Simulation summary

O-site N near the a-SiO2/a-InGaZnO4 interface, d = 6.5 Å from interface 1 into a-InGaZnO4, first shell 1 Ga / 1 In / 1 Zn; HISS (remark: one site in one model; a metastable level in HSE06; the same calculation in HSE06 missed its lab check); transition level above valence band of amorphous InGaZnO4 (0/-1) 2.45 eV